2H-Se$_2$W, +2.25% [1$\bar{1}$00]/[11$\bar{2}$0] shear strain | HSE06+D3 | lowest optical-branch frequency at the BZ center (negative for an imaginary mode) 20.53 1/cm
tetragonal Ba$_2$STe [P4/mmm] | vdW-DF-C09 | lowest optical-branch frequency at the BZ center (negative for an imaginary mode) 41.20 1/cm
orthorhombic Rh$_2$SiSn$_3$ [Fmm2] | DFT (r2SCAN) | lowest optical-branch frequency at the BZ center (negative for an imaginary mode) 25.13 1/cm
tetragonal BLiSe$_2$ [I$\bar{4}$2d] | MACE-MPA-0 (machine-learned potential) | lowest optical-branch frequency at the BZ center (negative for an imaginary mode) 89.36 1/cm
KAlS2 [P-4m2] | DFT (r2SCAN) | lowest optical-branch frequency at the BZ center (negative for an imaginary mode) 81.29 1/cm
BaSrBi10 [C2/m] | DFT (r2SCAN) (remark: doubtful: it relaxed to a cell whose proportions differ from the given one's by over 8%) | lowest optical-branch frequency at the BZ center (negative for an imaginary mode) 21.58 1/cm
tetragonal Co$_3$V$_2$ [I4/mmm], P = 16 GPa | DFT (r2SCAN) | lowest optical-branch frequency at the BZ center (negative for an imaginary mode) 117.8 1/cm
orthorhombic Ge$_2$O$_8$TiZr [Immm] | DFT (PBEsol) | lowest optical-branch frequency at the BZ center (negative for an imaginary mode) 61.73 1/cm
cubic Mo$_2$TaTi [F$\bar{4}$3m] | PET-OMat-S (machine-learned potential) | lowest optical-branch frequency at the BZ center (negative for an imaginary mode) 143.9 1/cm
InAl3N3Sb [Pm], on the lattice of InAl3N3As | SevenNet-0 (machine-learned potential) | lowest optical-branch frequency at the BZ center (negative for an imaginary mode) 33.13 1/cm
cubic Cu$_2$MgSn [Fm$\bar{3}$m] | DFT (LDA) | lowest optical-branch frequency at the BZ center (negative for an imaginary mode) 96.99 1/cm
tetragonal AlN$_4$Sc$_3$ [I4/mmm], P = 10 GPa | DFT (r2SCAN) | lowest optical-branch frequency at the BZ center (negative for an imaginary mode) 112.3 1/cm